DFT results

Crystal & Space group & System & Theory & Remark & Specific surface energy [J/m^2] \\
\hline
CuZr$_2$Si$_4$(170) slab & Cmcm, orthorhombic & - & r2SCAN meta-GGA & - & 1.69 \\
ZrGeO4 & I41/a & (112) surface & r2SCAN+rVV10 & - & 1.70 \\
MgBiO$_3$(01-12) slab & R3, rhombohedral & - & r2SCAN meta-GGA & may be polar & 0.65 \\
Co$_{15}$Fe$_2$La$_2$(11-23) slab & R-3m, rhombohedral & - & r2SCAN meta-GGA & - & 1.83 \\